Computed values

compound, system, functional, calculated bandgap energy [eV]
SnO₂ (tin dioxide), "thin (100)-oriented layer, about 7 Å thick", PBE0@PBE, 3.55